We ran MACE-MPA-0 (machine-learned potential) on Cd3SSeTe [No. 156] and found that its E_form is -0.56 eV per atom. When Pb5S2SeTe2 [R3m] is calculated with rSCAN (remark: doubtful: it includes the strain energy of another functional's geometry), the E_form is -0.43 eV per atom.